HSE06+BSE gives PbTiAs2O8 in C2/m (+1.5% biaxial strain in the (010) plane) a binding energy of the lowest direct exciton of 0.915 eV and a refractive index at 589 nm with excitons of 2.155.
r²SCAN+D3(BJ) gives HgVS2 in Pmc21 (spins ferromagnetic) a density of states within about 0.4 eV of the Fermi level of 0.355 states/eV per atom, a spin polarisation near the Fermi level of -55.97 % and a largest spin moment on one atom of 0.816 μB.
GGA-PBEsol predicts that GaAlPAs in Pmm2 (-1% equibiaxial strain in (001)) has a longest distance from As to its first shell of neighbours of 2.431 Å and a strain normal to the (001) plane of 0.957 %.
rev-vdW-DF2 gives HfSbTe4 in P-3m1 (C2/m configuration, 0% heteroatomic pairs) a density of states within about 0.4 eV of the Fermi level of 0.469 states/eV per atom and an energy relative to the C2/m order with 67% unlike pairs of -1.031 meV/atom.
r2SCAN meta-GGA predicts that Sc2AsTe in P63/mmc has a bulk modulus of 80 GPa.
MACE-MPA-0 (machine-learned potential) gives Au4Cu in I4/mmm a shear modulus (Hill average) of 23.07 GPa, a Young's modulus (Hill average) of 65.43 GPa, a Poisson's ratio (Hill average) of 0.418, a longitudinal speed of sound in a polycrystal of 3.129 km/s, a transverse speed of sound in a polycrystal of 1.174 km/s and an elastic Debye temperature of 154.6 K.
r²SCAN+SOC predicts that CuGa2Te4 in I-42m (initial structure Fmm2) has a volume of 29.5 Å³ per atom.
DFT-LDA gives CrVZrN3 in P3m1 a lowest optical phonon at the zone centre (negative if imaginary) of 142.1 cm⁻¹.
rev-vdW-DF2 gives alpha-mercury sulfide an energy of formation of -0.20 eV per atom. Measurements on HgS (P3221) find a formation enthalpy of -13.9 kcal/mol (cinnabar, red form).
HSE06 hybrid DFT gives Nb6MgPd3 in Amm2 a density of states within about 0.2 eV of the Fermi level of 0.547 states/eV per atom.
GGA-PBEsol gives In4Al3As4P3 in R3m a hole mass (harmonic mean over directions) of 0.139 m_e.
r2SCAN meta-GGA gives LuIrAl in P-62m (-3.6% (0001) biaxial strain, out-of-plane dimension fixed) a density of states within about 0.2 eV of the Fermi level of 0.614 states/eV per atom, an energy relative to the unstrained cell of 45.19 meV/atom and a mean in-plane stress, positive in tension of -11.92 GPa.